When ordered Mg₁.₅Cd₁.₅Pt₂Au (space group I4/mmm) is calculated with HSE06 (remark: doubtful), the energy of mixing from Mg3Pt2Au and Cd3Pt2Au in the P4/mmm structure is -4.720 meV/atom.